Simulation summary

Formula	System	Functional	Remark	¹¹⁵In quadrupolar coupling constant C_Q [MHz]	η (EFG)
non-crystalline InGaZnO4	In atom (bonded to 6 O at 2.12 to 2.34 Å), defect-free, melt-quenched sample 8	r²SCAN	such values missed their lab check, which had only other elements; a learned potential made the glass	140	0.26